NbAsS5 (space group P-1) by r2SCAN+rVV10 → ΔHf -0.58 eV/atom
Li9ZnFe10Se12S8 (space group I-4) by r2SCAN+rVV10 → ΔHf -0.80 eV/atom
CSnV2 MAX phase (space group P63/mmc) by PBEsol → ΔHf -0.42 eV/atom
orthorhombic RuScSn2 (space group Cmcm) by r2SCAN → ΔHf -0.44 eV/atom
cubic CuGa2Ni3Ta2 (space group Pn-3m) by r2SCAN → ΔHf -0.27 eV/atom
orthorhombic BO4PbSc (space group Pnma) by r2SCAN+U+rVV10 → ΔHf -2.76 eV/atom
NiInC (space group I4/mmm) by r2SCAN → ΔHf 0.27 eV/atom
monoclinic OsSb4Tc (space group P2/m) by r2SCAN → ΔHf -0.05 eV/atom
Cu10In4Ga5AlS20 (space group P1) by r2SCAN → ΔHf -0.70 eV/atom
orthorhombic O6Sn2Ta (space group Cmmm) by r2SCAN+rVV10 → ΔHf -2.26 eV/atom
hexagonal B3Fe (space group P-6m2) by r2SCAN → ΔHf -0.07 eV/atom
hexagonal Ca5Cr3O13 (space group P63/m) by r2SCAN → ΔHf -2.67 eV/atom